DFT results

Calculations on the point defect Au_i in baddeleyite-type HfO2 (charge 0, spin 1/2, about C1 symmetry, nucleus: O with 4 Hf at 2.06 to 2.46 Å and 1 Au at 2.35 Å, 2.35 Å from the atom with the most spin) with HSE (remark: this charge is never the stable one) yield a smallest-magnitude principal value of the ¹⁷O hyperfine tensor of -50.8 MHz, an oxygen-17 hyperfine interaction tensor eigenvalue with the middle absolute value of -51.0 MHz, a largest-magnitude principal value of the ¹⁷O hyperfine tensor of -87.7 MHz and a core correction A_1c to the ¹⁷O Fermi-contact hyperfine coupling of 9.68 MHz. With HSE, we obtain for the Hf_In–O_i pair in indium gallium zinc oxide InGaZnO4 (P2/m) (Ga and Zn ordered in rows, charge +2, spin 1/2, on the In site with 6 O at a mean 2.19 Å, about Cs symmetry, nucleus: O with 1 Zn at 2.00 Å and 3 In at 2.14 to 2.18 Å, 3.95 Å from the atom with the most spin, mean of 2 alike) a smallest-magnitude principal value of the ¹⁷O hyperfine tensor of 0.06 MHz, an oxygen-17 hyperfine interaction tensor eigenvalue with the middle absolute value of 0.16 MHz, a largest-magnitude principal value of the ¹⁷O hyperfine tensor of -9.60 MHz and a core correction A_1c to the ¹⁷O Fermi-contact hyperfine coupling of 2.62 MHz. Calculations on C on O's site next to a vacancy of O in alpha-Al2O3 (R-3c) (charge -1, spin 1/2, about C1 symmetry, nucleus: O with 4 Al at 1.86 to 1.97 Å, 1.97 Å from the atom with the most spin) with HSE yield a smallest-magnitude principal value of the ¹⁷O hyperfine tensor of -17.5 MHz, an oxygen-17 hyperfine interaction tensor eigenvalue with the middle absolute value of -17.5 MHz, a largest-magnitude principal value of the ¹⁷O hyperfine tensor of -30.5 MHz and a core correction A_1c to the ¹⁷O Fermi-contact hyperfine coupling of 3.09 MHz. With HSE, we obtain for N on O's site next to interstitial Cu in alpha-quartz SiO2 (P3221) (charge +1, spin 1/2, about C1 symmetry, nucleus: O with 2 Si at 1.61 to 1.63 Å, 2.82 Å from the atom with the most spin) a smallest-magnitude principal value of the ¹⁷O hyperfine tensor of -0.53 MHz, an oxygen-17 hyperfine interaction tensor eigenvalue with the middle absolute value of -0.57 MHz, a largest-magnitude principal value of the ¹⁷O hyperfine tensor of -4.80 MHz and a core correction A_1c to the ¹⁷O Fermi-contact hyperfine coupling of 0.88 MHz. With HSE, we obtain for the V_O–V_O pair in ordered Hf0.5Zr0.5O2 (Pc) (polar orthorhombic phase, Hf and Zr in alternate (001) planes, charge +1, spin 1/2, on the O site with 1 Hf and 2 Zr at a mean 2.11 Å and the O site with 2 Hf and 2 Zr at a mean 2.19 Å, about C1 symmetry, nucleus: O with 2 Zr at 2.11 to 2.24 Å and 2 Hf at 2.20 to 2.24 Å, 4.54 Å from the atom with the most spin) a smallest-magnitude principal value of the ¹⁷O hyperfine tensor of -4.82 MHz, an oxygen-17 hyperfine interaction tensor eigenvalue with the middle absolute value of -5.19 MHz, a largest-magnitude principal value of the ¹⁷O hyperfine tensor of -16.4 MHz and a core correction A_1c to the ¹⁷O Fermi-contact hyperfine coupling of 2.55 MHz. Calculations on Cr on Zn's site in wurtzite ZnO (P63mc) (charge +2, spin 1, about C3v symmetry, nucleus: O with 1 Cr at 1.79 Å and 3 Zn at 2.11 Å, 1.79 Å from the atom with the most spin) with HSE yield a smallest-magnitude principal value of the ¹⁷O hyperfine tensor of -3.43 MHz, an oxygen-17 hyperfine interaction tensor eigenvalue with the middle absolute value of -3.43 MHz, a largest-magnitude principal value of the ¹⁷O hyperfine tensor of 10.0 MHz and a core correction A_1c to the ¹⁷O Fermi-contact hyperfine coupling of 0.93 MHz. Calculations on the point defect V_Ge in tetragonal GeO2 (charge -3, spin 1/2, about C1 symmetry, nucleus: O with 3 Ge at 1.87 to 1.91 Å, 2.65 Å from the atom with the most spin) with HSE yield a smallest-magnitude principal value of the ¹⁷O hyperfine tensor of -0.27 MHz, an oxygen-17 hyperfine interaction tensor eigenvalue with the middle absolute value of -0.55 MHz, a largest-magnitude principal value of the ¹⁷O hyperfine tensor of -12.0 MHz and a core correction A_1c to the ¹⁷O Fermi-contact hyperfine coupling of 2.78 MHz. With HSE, we obtain for Cu on In's site in bixbyite In2O3 (Ia-3) (charge 0, spin 1, on the In site with 6 O at a mean 2.18 Å, about S6 symmetry, nucleus: O with 4 In at 2.14 to 2.21 Å, 4.52 Å from the atom with the most spin, mean of 6 alike) a smallest-magnitude principal value of the ¹⁷O hyperfine tensor of 0.14 MHz, an oxygen-17 hyperfine interaction tensor eigenvalue with the middle absolute value of 0.25 MHz, a largest-magnitude principal value of the ¹⁷O hyperfine tensor of -2.04 MHz and a core correction A_1c to the ¹⁷O Fermi-contact hyperfine coupling of 0.56 MHz. Calculations on the point defect C_O in baddeleyite (O2Zr) (charge -1, spin 1/2, on the O site with 4 Zr at a mean 2.21 Å, about C1 symmetry, nucleus: O with 4 Zr at 2.14 to 2.28 Å, 2.68 Å from the atom with the most spin) with HSE (remark: this charge is never the stable one) yield a smallest-magnitude principal value of the ¹⁷O hyperfine tensor of -1.63 MHz, an oxygen-17 hyperfine interaction tensor eigenvalue with the middle absolute value of -2.04 MHz, a largest-magnitude principal value of the ¹⁷O hyperfine tensor of -14.7 MHz and a core correction A_1c to the ¹⁷O Fermi-contact hyperfine coupling of 3.17 MHz. Calculations on the point defect Ge_Ti in anatase O2Ti (I4_1/amd) (charge +1, spin 1/2, about Cs symmetry, nucleus: O with 3 Ti at 1.92 to 2.00 Å, 2.72 Å from the atom with the most spin, mean of 2 alike) with HSE yield a smallest-magnitude principal value of the ¹⁷O hyperfine tensor of -1.74 MHz, an oxygen-17 hyperfine interaction tensor eigenvalue with the middle absolute value of -1.89 MHz, a largest-magnitude principal value of the ¹⁷O hyperfine tensor of -21.6 MHz and a core correction A_1c to the ¹⁷O Fermi-contact hyperfine coupling of 5.48 MHz.